Compound & Case & Method & Remark & Result \\
\hline
O vacancy capturing one H in amorphous Ga-Sn-O (Ga:Sn = 1:1) & Fermi energy set to the CBM, with respect to ½O2 and ½H2 & DD-PBE0 & a learned potential made the glass; not checked against measurements; some of its traps are shallow in r2SCAN, and may ionise in a larger cell; at some sites another trap is over 1 eV lower & std. dev. of formation energy over sites, q = -1 0.69 eV \\
substitutional Cl on the O site in amorphous In-Zn-O (In:Zn = 1:5) & Fermi energy set to the CBM, with respect to ½Cl2 and ½O2 & HSE06 & a learned potential made the glass; not checked against measurements; the sites that gave a value needn't be typical; some sites trap no further electrons; some of its traps are shallow in r2SCAN, and may ionise in a larger cell & std. dev. of formation energy over sites, q = -1 1.12 eV \\
interstitial O in amorphous In-Zn-O with an In/Zn atomic ratio of 5/1 & Fermi energy at EC, chemical potential set by ½O2 & HSE06 (relaxed in HSE06) & a learned potential made the glass; not checked against measurements, and a related check on crystals missed & std. dev. of formation energy over sites, q = 0 0.19 eV \\
interstitial H in amorphous In-Sc-O with an In/Sc atomic ratio of 5/1 & Fermi energy at EC, chemical potential set by ½H2 & r²SCAN & a learned potential made the glass; not checked against measurements; some of its traps are shallow in r2SCAN, and may ionise in a larger cell & std. dev. of formation energy over sites, q = -1 0.45 eV \\